Calculated properties

We ran rev-vdW-DF2 on ScGe<sub>2</sub>SbTe<sub>5</sub> in P3m1, trigonal (+3% equibiaxial strain in (0001), other strain components zero) and found that its average nearest-neighbor distance ⟨d<sub>NN</sub>⟩ is 2.977 angstrom, its shortest Sc–neighbor distance in the first coordination shell is 2.915 angstrom and its d<sub>max</sub> from Sc to its first coordination shell is 3.072 angstrom.